Simulation summary

diamond-cubic Ge (Fd-3m), Mn on Ge's site, net spin 4 μB at charge -1 and 5 μB at charge -2 by DFT (r2SCAN) (remark: the carrier changes its orbital on the way; such barriers missed their lab check, and real ones can be far lower) -> classical capture barrier from the configuration-coordinate curves (electron capture at charge -1) 0.01 eV, Marcus capture barrier (electron capture at charge -1) 0.01 eV, Marcus capture barrier (hole capture at charge -2) 0.70 eV
HfO2 (Pca2_1), F_O center, on the O site with 3 Hf neighbours at a mean 2.10 Å, net spin 0 μB at charge +1 and 1 μB at charge 0 by DD-r²SCAN (remark: one charge is never the lowest (negative U); from an extrapolated curve; such barriers missed their lab check, and real ones can be far lower) -> classical capture barrier from the configuration-coordinate curves (electron capture at charge +1) 0.01 eV, Marcus capture barrier (electron capture at charge +1) 0.03 eV
InGaZnO4 (P2/m), H_i–V_Zn pair, with its cations ordered, net spin 1 μB at charge +2 and 0 μB at charge +1 by HISS (remark: the carrier changes its orbital on the way; from an extrapolated curve; such barriers missed their lab check, and real ones can be far lower) -> classical capture barrier from the configuration-coordinate curves (hole capture at charge +1) 0.04 eV
alpha-quartz SiO2, Sb_Si center, net spin 0 μB at charge +1 and 1 μB at charge 0 by DFT (r2SCAN) (remark: one vibration describes it poorly; such barriers missed their lab check, and real ones can be far lower) -> classical capture barrier from the configuration-coordinate curves (hole capture at charge 0) 0.15 eV, Marcus capture barrier (hole capture at charge 0) 0.12 eV
4H-SiC (P6_3mc), V_Si–V_Si pair, on the quasi-cubic site of Si and the quasi-cubic site of Si, net spin 2 μB at charge 0 and 3 μB at charge -1 by DD-r²SCAN (remark: the same atoms are lower as another defect; the spin is unsure; may be a broken-symmetry spin state; from an extrapolated curve; such barriers missed their lab check, and real ones can be far lower) -> classical capture barrier from the configuration-coordinate curves (hole capture at charge -1) 1.25 eV
ordered Hf0.5Zr0.5O2 (Pc), V_O center, on the O site with 2 Hf + 1 Zr neighbours at a mean 2.11 Å, net spin 0 μB at charge +2 and 1 μB at charge +1 by HISS (remark: such barriers missed their lab check, and real ones can be far lower) -> classical capture barrier from the configuration-coordinate curves (electron capture at charge +2) 0.17 eV, Marcus capture barrier (electron capture at charge +2) 0.14 eV
wurtzite GaN, F_N center, net spin 0 μB at charge +2 and 1 μB at charge +1 by DFT (r2SCAN) (remark: one charge is never the lowest (negative U); one vibration describes it poorly; from an extrapolated curve; such barriers missed their lab check, and real ones can be far lower) -> classical capture barrier from the configuration-coordinate curves (electron capture at charge +2) 0.20 eV, Marcus capture barrier (electron capture at charge +2) 0.22 eV, Marcus capture barrier (hole capture at charge +1) 0.38 eV
baddeleyite (ZrO2), Te_O center, on the O site with 3 Zr neighbours at a mean 2.09 Å, net spin 1 μB at charge +1 and 0 μB at charge 0 by HISS (remark: it has rearranged away from the named sites; one charge is never the lowest (negative U); the host also self-traps holes; from an extrapolated curve; such barriers missed their lab check, and real ones can be far lower) -> classical capture barrier from the configuration-coordinate curves (hole capture at charge 0) 1.68 eV
beta-Si3N4 (P63/m), interstitial Si, net spin 1 μB at charge -3 and 0 μB at charge -4, in a metastable form at charge -3 by HISS (remark: an unsure charge correction; such barriers missed their lab check, and real ones can be far lower) -> classical capture barrier from the configuration-coordinate curves (electron capture at charge -3) 0.00 eV, Marcus capture barrier (electron capture at charge -3) 0.00 eV
bixbyite In2O3 (Ia-3), Li on In's site, on the In site with 6 O neighbours at a mean 2.19 Å, net spin 1 μB at charge +1 and 0 μB at charge 0 by hybrid DFT (HSE06) (remark: the same atoms are lower as another defect; the carrier changes its orbital on the way; the host also self-traps holes; from an extrapolated curve; such barriers missed their lab check, and real ones can be far lower) -> classical capture barrier from the configuration-coordinate curves (hole capture at charge 0) 0.04 eV
β-Ga2O3 (C2/m), N_i center, net spin 0 μB at charge +3 and 1 μB at charge +2, in a metastable form at charge +3 by HISS (remark: the same atoms are lower as another defect; such barriers missed their lab check, and real ones can be far lower) -> classical capture barrier from the configuration-coordinate curves (electron capture at charge +3) 0.51 eV, Marcus capture barrier (electron capture at charge +3) 0.56 eV
diamond cubic Si, Zr_i center, net spin 2 μB at charge +2 and 3 μB at charge +1 by HISS (remark: the spin is unsure; from an extrapolated curve; such barriers missed their lab check, and real ones can be far lower) -> classical capture barrier from the configuration-coordinate curves (hole capture at charge +1) 0.47 eV
C (Fd-3m), Ru on C's site, net spin 1 μB at charge +1 and 0 μB at charge 0 by DFT (r2SCAN) (remark: one charge would lose its carrier to a band; such barriers missed their lab check, and real ones can be far lower) -> classical capture barrier from the configuration-coordinate curves (hole capture at charge 0) 0.46 eV, Marcus capture barrier (hole capture at charge 0) 0.58 eV
zinc-blende SiGe (F-43m), Hg on Si's site, an ordered alloy, net spin 2 μB at charge 0 and 1 μB at charge -1 by DD-r²SCAN (remark: the spin is unsure; from an extrapolated curve; such barriers missed their lab check, and real ones can be far lower) -> classical capture barrier from the configuration-coordinate curves (electron capture at charge 0) 1.79 eV, classical capture barrier from the configuration-coordinate curves (hole capture at charge -1) 0.49 eV
wurtzite ZnO, N_i center, net spin 1 μB at charge +2 and 2 μB at charge +1, in a metastable form at charge +2 by DD-r²SCAN (remark: one charge is never the lowest (negative U); from an extrapolated curve; such barriers missed their lab check, and real ones can be far lower) -> classical capture barrier from the configuration-coordinate curves (electron capture at charge +2) 0.42 eV, Marcus capture barrier (electron capture at charge +2) 0.57 eV, Marcus capture barrier (hole capture at charge +1) 0.20 eV
α-Al2O3, Se_O center, net spin 1 μB at charge +1 and 0 μB at charge 0 by DD-r²SCAN (remark: one charge is never the lowest (negative U); such barriers missed their lab check, and real ones can be far lower) -> classical capture barrier from the configuration-coordinate curves (hole capture at charge 0) 1.07 eV, Marcus capture barrier (hole capture at charge 0) 0.84 eV